Calculated properties

At the strained cells' levels (r2SCAN, without spin-orbit coupling) level, Bi2CdO2Se2 (P-4m2, tetragonal) (temperature: 900, bands: hse06, carriers: electrons, doping: 19) shows an electron DP constant of 1.9 eV.
According to strained cells' levels (r2SCAN, without spin-orbit coupling), Ga4Sb3As (P-43m) has an electron DP constant of 7.1 eV.
According to strained cells' levels (r2SCAN, without spin-orbit coupling), Ba2ZnSb2 (Ibam, orthorhombic) has an electron DP constant of 2.0 eV.
According to strained cells' levels (r2SCAN, without spin-orbit coupling), ordered CdSe0.5S0.5 (P3m1, trigonal) has an electron DP constant of 4.0 eV.
According to strained cells' levels (r2SCAN, without spin-orbit coupling), ilmenite sodium bismuthate (R-3, rhombohedral) has an electron DP constant of 3.9 eV.
At the strained cells' levels (r2SCAN, without spin-orbit coupling) level, Ag2MgGeO4 (I-4, tetragonal) shows an electron DP constant of 2.4 eV.
According to strained cells' levels (r2SCAN, without spin-orbit coupling), Ge3P4 (I-42m) (temperature: 600, bands: hse06, carriers: electrons, doping: 19) has an electron DP constant of 2.2 eV.
At the strained cells' levels (r2SCAN, without spin-orbit coupling) level, strontianite (SrCO3) (Pnma) shows an electron DP constant of 1.8 eV.
At the strained cells' levels (r2SCAN, without spin-orbit coupling) level, Cu2CdSiSe4 (I-42m, tetragonal) (temperature: 600, bands: hse06, carriers: electrons, doping: 19) shows an electron DP constant of 6.0 eV.
According to strained cells' levels (r2SCAN, without spin-orbit coupling), half-Heusler YNiSb has an electron DP constant of 0.9 eV.
At the strained cells' levels (r2SCAN, without spin-orbit coupling) level, CdZn2Se3 (Cc, monoclinic) shows an electron DP constant of 5.5 eV.
At the strained cells' levels (r2SCAN, without spin-orbit coupling) level, Nb2Se9 (P-1, triclinic) shows an electron DP constant of 1.3 eV.
According to strained cells' levels (r2SCAN, without spin-orbit coupling), ordered In0.125Ga0.875N (Cm, monoclinic) has an electron DP constant of 5.9 eV.
According to strained cells' levels (r2SCAN, without spin-orbit coupling), BiGa2S4 (P4/nnc, tetragonal) has an electron DP constant of 1.5 eV.
According to strained cells' levels (r2SCAN, without spin-orbit coupling), TlYTe2 (R-3m) has an electron DP constant of 2.0 eV.
According to strained cells' levels (r2SCAN, without spin-orbit coupling), AgInGeSe4 (I-4, tetragonal) has an electron DP constant of 2.4 eV.
At the strained cells' levels (r2SCAN, without spin-orbit coupling) level, beta-GaS (P63/mmc) shows an electron DP constant of 2.9 eV.
At the strained cells' levels (r2SCAN, without spin-orbit coupling) level, Sc2SeS2 (Immm, orthorhombic) shows an electron DP constant of 3.4 eV.
At the strained cells' levels (r2SCAN, without spin-orbit coupling) level, SrBiSe2F (P2_1/m, monoclinic) (temperature: 900, bands: hse06, carriers: electrons, doping: 19) shows an electron DP constant of 4.4 eV.
At the strained cells' levels (r2SCAN, without spin-orbit coupling) level, In2Te2Se (Cc, monoclinic) (temperature: 600, bands: hse06, carriers: electrons, doping: 19) shows an electron DP constant of 2.3 eV.
According to strained cells' levels (r2SCAN, without spin-orbit coupling), AgZn2AlSe4 (I-42m, tetragonal) has an electron DP constant of 5.8 eV.
At the strained cells' levels (r2SCAN, without spin-orbit coupling) level, Sc4C3 (I-43d, cubic) shows an electron DP constant of 3.7 eV.
At the strained cells' levels (r2SCAN, without spin-orbit coupling) level, Cu4HfSe4 (I-42m) shows an electron DP constant of 4.8 eV.
At the strained cells' levels (r2SCAN, without spin-orbit coupling) level, La3Au3Sb4 (I-43d, cubic) shows an electron DP constant of 1.2 eV.